With RPBE//rev-vdW-DF2, we obtain for the bond-breaking step that turns adsorbed H₂O into adsorbed OH plus hydrogen adatom on Al/Rh-terminated RhAl(110) (remark: not checked against measurements) a reaction energy relative to isolated adsorbed species, without coadsorbate interactions of -0.38 eV.

With rev-vdW-DF2//r2SCAN+rVV10, we obtain for the reaction Hf(NMe2)4 → C8H23HfN4* + H* (by C-H scission; Hf(NMe2)4 = tetrakis(dimethylamido)hafnium) at a full inhibitor layer of butanethiol (bound by BuSH → C4H9S* + ½ H2; 5.7 per nm²), less one molecule per cell, on bare ruthenium(0001) (1.57 nm² of surface per supercell) (remark: not checked against measurements; a product has no bond to the surface, and might desorb) an E(adsorbed products) − E(separated reactants) of 0.76 eV.

Calculations on the reaction Ti(NMe2)4 → C8H23N4Ti* + H* (by C-H scission; Ti(NMe2)4 = tetrakis(dimethylamido)titanium) on bare copper(111) (0.88 nm² of surface per supercell) with optB88-vdW//r2SCAN+rVV10 (remark: not checked against measurements) yield an E(adsorbed products) − E(separated reactants) of -0.47 eV.

With optB88-vdW//rev-vdW-DF2, we obtain for the surface reaction Si₃H₈* → SiH₃SiHSiH₃* + H* on the Ni-terminated δ-Ni₂Si(100) surface (axes b < a < c) (remark: not checked against measurements; an adsorbate has partly split; a bond is so stretched that an adsorbate may be little more than its pieces) a reaction energy relative to isolated adsorbed species, without coadsorbate interactions of -0.46 eV.

With r2SCAN+rVV10, we obtain for the reaction Ru(acac)3 → Ru(acac)2* + acac* (Ru(acac)3 = tris(acetylacetonato)ruthenium) on amorphous Ta₂O₅ film surface with an areal OH density of 4.7/nm² (1.27 nm² of surface per supercell) (remark: not checked against measurements; one patch of a glass that a learned potential made; other bonds change too; the slab has a lower form) a ΔEr for forming the adsorbed products from the non-interacting reactants, with the surface annealed of 0.08 eV.

Calculations on the reaction [C4H9S]* + MoO2Cl2 → Cl* + [C4H9S]MoO2Cl* at a full inhibitor layer of butanethiol (bound by BuSH → C4H9S* + ½ H2; 6.1 per nm²), less one molecule per cell, on bare cobalt(0001) (1.47 nm² of surface per supercell) with rev-vdW-DF2//r2SCAN+rVV10 (remark: not checked against measurements) yield an E(adsorbed products) − E(separated reactants) of -1.32 eV and a ΔE_rxn (separated reactants → separated products) of 0.96 eV.

Calculations on chlorine abstraction from adsorbed Al(N(CH₃)₂)3Cl by the aluminum/nickel-terminated (110) face of NiAl to leave Al(N(CH₃)₂)3 and Cl on the surface with optB88-vdW//rev-vdW-DF2 (remark: this method puts whole depositions too far uphill) yield a reaction energy relative to isolated adsorbed species, without coadsorbate interactions of -0.04 eV.

With rev-vdW-DF2//r2SCAN+rVV10, we obtain for the reaction [C2H6N]* + Ru(chd)(CO)3 → [C2H6N]Ru(chd)(CO)2* + CO (Ru(chd)(CO)3 = tricarbonyl(1,3-cyclohexadiene)ruthenium) at a full inhibitor layer of bis(dimethylamino)dimethylsilane (bound by SiMe2(NMe2)2 → SiC4H12N* + C2H6N*; 1.1 per nm²) on bare TiN(100) surface (1.78 nm² of surface per supercell) (remark: not checked against measurements; its electronic state is in doubt) an E(adsorbed products) − E(separated reactants) of 0.69 eV and a ΔE_rxn (separated reactants → separated products) of 0.80 eV.

Calculations on the dissociation of adsorbed MoOF₂ into adsorbed MoF₂ and O on Mo(321) with r2SCAN+rVV10//rev-vdW-DF2 (remark: this method puts whole depositions too far uphill) yield a reaction energy relative to isolated adsorbed species, without coadsorbate interactions of -0.23 eV.

With rev-vdW-DF2, we obtain for the reaction IrO(cod)* → IrO* + cod* on Ir(211) (cod: 1,5-cyclooctadiene) (remark: this method puts whole depositions too far uphill) a reaction energy relative to isolated adsorbed species, without coadsorbate interactions of -0.65 eV.

Calculations on the bond-breaking step that turns adsorbed AlH₃F into adsorbed AlH₃ plus fluorine adatom on Al/Ir-terminated IrAl(110) with rev-vdW-DF2 (remark: this method puts whole depositions too far uphill; a bond is so stretched that an adsorbate may be little more than its pieces) yield a reaction energy relative to isolated adsorbed species, without coadsorbate interactions of 1.18 eV.

With ωB97M-V//r2SCAN+rVV10, we obtain for the reaction O-H* + Hf(MeCp)2Me(OMe) → O-Hf(MeCp)2(OMe)* + CH4 (Hf(MeCp)2Me(OMe) = methoxo(methyl)bis(methylcyclopentadienyl)hafnium) at a full inhibitor layer of acetylacetone (enol) (bound by Hacac + OH* → C5H7O2* + H2O; 3.3 per nm²), less one molecule per cell, on amorphous HfO₂ film surface with an areal OH density of 6.7/nm² (1.19 nm² of surface per supercell) (remark: not checked against measurements; one patch of a glass that a learned potential made; the separated products may be too high) a ΔE_rxn (separated reactants → separated products) of -0.98 eV.